Computed values

| Formula | System | Method | Remark | ¹¹⁵In isotropic hyperfine coupling constant [MHz] | Smallest-magnitude eigenvalue of the In-115 hyperfine matrix [MHz] | A_mid(¹¹⁵In) (hyperfine principal value of intermediate magnitude) [MHz] | Principal ¹¹⁵In hyperfine coupling constant of greatest magnitude [MHz] |
|---|---|---|---|---|---|---|---|
| amorphous In-Zn oxide (In:Zn = 1:2) | In atom (neighbours O at 2.13, 2.13, 2.14, 2.28 and 2.31 Å; nearest metal Zn at 2.97 Å; 2.2 Å from the defect) at an O vacancy with one H 2.0 Å away (charge 0; as H on metal; the missing O was bonded to 2 In and 2 Zn; the metals nearest to the vacant site are Zn at 1.9 Å, In at 2.0 Å, In at 2.2 Å, Zn at 3.0 Å and Zn at 3.3 Å) | HSE06 on r2SCAN geometries | not checked against measurements; a learned potential made the glass; it may ionize in a larger cell; this method's Ga and In couplings were 30 to 70% too small in two measured radicals; the isotropic part lacks core polarization; this form is never the stable one in HSE06 | 669 | 639 | 640 | 728 |
| amorphous phase of In-Ga-Zn-O with 2:3:1 cation stoichiometry | In atom (neighbours O at 2.04, 2.09, 2.09 and 2.20 Å; H at 2.08 Å; nearest metal In at 3.16 Å; 2.08 Å from the defect) at an O vacancy holding one H (charge 0; as H on metal; the missing O was bonded to 3 In; nearest metals In at 2.0 Å, In at 2.1 Å, Ga at 2.4 Å, In at 2.6 Å and Ga at 3.1 Å) | LAK on r2SCAN geometries | not checked against measurements; a learned potential made the glass; it may ionize in a larger cell; the isotropic part lacks core polarization; this form is never the stable one in HSE06 | 74.3 | 69.8 | 70.9 | 82.0 |
| a-In-Zn-O (cation ratio In:Zn = 1:3) | In atom (neighbours O at 2.10, 2.19, 2.20, 2.21 and 2.37 Å; nearest metal Zn at 3.02 Å; 2.1 Å from the defect) at an O vacancy holding one H (charge 0; as H on metal; the missing O was bonded to 1 In and 3 Zn; nearest metals Zn at 1.6 Å, In at 2.1 Å, Zn at 2.1 Å, Zn at 2.1 Å and Zn at 3.1 Å) | HSE06 on r2SCAN geometries | not checked against measurements; a learned potential made the glass; it may ionize in a larger cell; this method's Ga and In couplings were 30 to 70% too small in two measured radicals; the isotropic part lacks core polarization; this form is never the stable one in HSE06 | 937 | 906 | 909 | 997 |
| a-In-Ga-O (cation ratio In:Ga = 1:2) | In atom (neighbours O at 2.09, 2.10, 2.14, 2.26 and 2.35 Å; nearest metal Ga at 3.08 Å; 2.47 Å from the defect) at an O vacancy holding one H (charge 0; as H on metal; the missing O was bonded to 1 In and 2 Ga; nearest metals Ga at 1.8 Å, Ga at 1.9 Å, In at 2.5 Å, In at 3.3 Å and Ga at 3.4 Å) | DFT-r2SCAN | not checked against measurements; a learned potential made the glass; this method's Ga and In couplings were 30 to 70% too small in two measured radicals; the isotropic part lacks core polarization; this form is never the stable one in HSE06 | 632 | 595 | 598 | 705 |